Si(111) terminated with one H per outermost Si atom, etch step (*Si)3SiH + HF(g) + NH3(g) → (*Si)3SiF + H2(g) + NH3(g) (HF replacing H, with NH3 as the proton's relay), surface unit cell of 1.15 nm² by r²SCAN+rVV10 (remark: this method missed its lab check on barriers) → reaction barrier with respect to the adsorbed reactant 0.67 eV, TS energy relative to separated reactants -0.19 eV, reverse activation energy from the adsorbed products 1.02 eV
4H-SiC (P63mc), interstitial H, in its lowest form at each charge by hybrid DFT (HSE06) (remark: not checked against measurements) → relaxation volume at charge +1, Fermi level at the top of the valence band 1.9 Å³, relaxation volume of the defect with charge +1, electron chemical potential at the CBM 2.3 Å³, dE_f/dε_∥ ((001) biaxial strain, tension positive, charge state +1, EF = E_VBM) -74 meV/%, strain sensitivity of the defect formation energy under [100] uniaxial tensile stress, signed minimum over orientations (q = +1, Fermi level at VBM) -67 meV/%, max ∂E_form/∂ε for [100] uniaxial stress, tension positive, maximum taken over orientations, charge state q = +1, εF = VBM -11 meV/%
rutile TiO2 with 1 Ge for Ti in 8 formula units, (110) film clamped to the lattice of SnO2, space group P1, the ideal rutile cell's axes a ≤ b by r²SCAN+rVV10 (remark: not checked against measurements; for one orientation of the dopants) → cell length a 4.570 angstrom, unit-cell edge length b 4.570 angstrom, c lattice parameter 3.201 angstrom, V_cell/Z 33.33 Å³, largest cell-angle deviation Δθ_max from 90° 4.3 deg
tetragonal P42/nmc ZrO2 with Sc and Ta substituting 3.12% and 3.12% of the cations, respectively, fully relaxed Zr30ScTaO64 supercell, one special quasi-random structure by r²SCAN+rVV10 → effective coordination number of scandium 6.5, mean Sc bond length 2.169 angstrom, effective coordination number of zirconium 6.7, mean Zr bond length 2.154 angstrom, effective coordination number of tantalum 4.6, mean Ta bond length 1.949 angstrom
a-InGaZnO4 at a low density of 5.53 g/cm³, Zn atom (neighbours O at 1.96, 1.98, 2.01 and 2.02 Å; H at 1.73 Å; nearest metal Zn at 2.81 Å; 1.73 Å from the defect) at interstitial H (charge 0; as H on metal; nearest metals Zn at 1.7 Å, Zn at 1.8 Å, Ga at 2.6 Å, Ga at 3.3 Å and Zn at 3.3 Å) by LAK on r²SCAN geometries (remark: a learned potential made the glass; this form is never the stable one in HSE06) → s contribution to the local spin moment in the PAW sphere -0.014 electrons, p component of the local spin magnetization in the PAW sphere -0.010 electrons, on-site d spin population (PAW sphere) 0.103 electrons
one adsorbed nickel atom on the (110) surface of Ni by transition-state theory on RPBE (remark: the same calculation in r2SCAN+rVV10 missed its lab check on barriers) → jump rate per path along the easiest diffusion direction at 25 °C 6.4e+06 s⁻¹, jump rate per path along the easiest diffusion direction at 100 °C 8.1e+07 s⁻¹, jump rate per path along the easiest diffusion direction at 250 °C 1.5e+09 s⁻¹, jump rate per path along the easiest diffusion direction at 400 °C 7.2e+09 s⁻¹
free pair of neutral tellurium and thallium atoms, energies in the center-of-mass system, classical scattering by the repulsive branch of the lowest state identified by scalar-relativistic r²SCAN (remark: not checked against measurements) → diffusion cross section at 100 eV 5.96 Å², diffusion cross section at 300 eV 3.96 Å², diffusion cross section at 1000 eV 2.32 Å², diffusion cross section at 3000 eV 1.29 Å²
rearranged form of amorphous SiO2 with F, one impact of a neutral 15 eV Ar atom, incident along the normal, aimed at a point 0.1 Å from the middle of the widest gap between the top atoms, on a line that passes 1.84 Å from F 0.5 Å below the top and 1.56 Å from O 1.2 Å below the top, slab at 0 K, depths below the host's highest atom, negative above it by r²SCAN molecular dynamics (remark: one trajectory, not a mean; a learned potential made the glass) → r(projectile–nearest atom) at t = 522.5 fs 3.33 angstrom
amorphous-phase HfO2, θ(F) = 6.7 nm⁻², reaction Hf* + 4 F* + HI(g) → Hf vacancy + HfF3I(g) + HF(g) at a top Hf atom (originally bonded to 5 F and 1 O), surface unit cell of 1.19 nm² by RPBE//r²SCAN+rVV10 (remark: r2SCAN+rVV10 missed its lab check on which materials etch; one patch of a glass that a learned potential made; the surface is metastable, as it has a lower form) → overall reaction energy per removed atom 1.87 eV
the gas-phase dissociative electron attachment e⁻ + ZnH(OEt) → ZnH⁻ + OEt by PBE0-D3(BJ)//ωB97X-D3(BJ) (remark: not checked against measurements; a structure keeps a stray imaginary mode) → Eth (thermochemical, 0 K) 2.71 eV
the gas-phase ion-pair formation e⁻ + SnClBr → SnCl⁺ + Br⁻ + e⁻ by r²SCAN-D4//ωB97X-D3(BJ) (remark: not checked against measurements) → Eth (thermochemical, 0 K) 7.37 eV
amorphous In-Ga oxide (In:Ga = 1:5), O atom (of those within 4 Å) whose 1s level changes most at an O vacancy holding one H (charge -1; with two electrons trapped on metals) by LAK on r²SCAN geometries (remark: such values missed their lab check; a learned potential made the glass; some sites include a lasting rearrangement of the glass; most sites are probably less stable than at charge +1) → mean abs(C_Q) of ¹⁷O over 6 sites 4.18 MHz, lower end of the range of ¹⁷O C_Q magnitudes across 6 sites 3.09 MHz, largest absolute ¹⁷O NQCC (C_Q) of 6 oxygen sites 5.68 MHz, 1σ dispersion in the magnitude of C_Q (e²qQ/h) for ¹⁷O over 6 sites 1.18 MHz
Li2Ta3N5 (No. 12), r²SCAN geometry, b < c < a setting by PBEsol + Boltzmann transport with a constant mean free path (remark: not checked against measurements) → orbital contribution to the transverse MR ratio (3-axis avg., B·λ = 100 T·nm) 2.4 %, orbital contribution to the transverse MR ratio (3-axis avg., B·λ = 1000 T·nm) 52 %, orbital LMR at B × MFP = 100 T nm (mean of three axes) 0.69 %, orbital LMR at B × MFP = 1000 T nm (mean of three axes) 14 %
single Ir atom on freestanding 1T-PtS2 monolayer with one S vacancy in the top S layer by HSE06+rVV10 on r²SCAN+rVV10 geometries (remark: not checked against measurements; from below, a trap on the path costs more to leave) → out-of-plane diffusion barrier across the sheet from the top side, from the landing site 2.58 eV, penetration barrier from below, relative to the landing site 0.80 eV
substitutional Mo at the Ni site 3.8 Å below the Si-terminated NiSi2(111) surface by rev-vdW-DF2 → Mo z-coordinate relative to the top atoms of the clean slab (positive towards vacuum) -3.77 angstrom, off-center displacement of Mo 0.04 angstrom, minimum Mo–Si interatomic distance 2.44 angstrom, q_Bader(Mo) -0.30 e, maximum atomic displacement d_max in the host 0.22 angstrom
the gas-phase dissociative ionization e⁻ + SiH2BrI → SiH2Br⁺ + I + 2 e⁻ by CCSD(T)//ωB97X-D3(BJ) (remark: not checked against measurements) → Eth (thermochemical, 0 K) 10.84 eV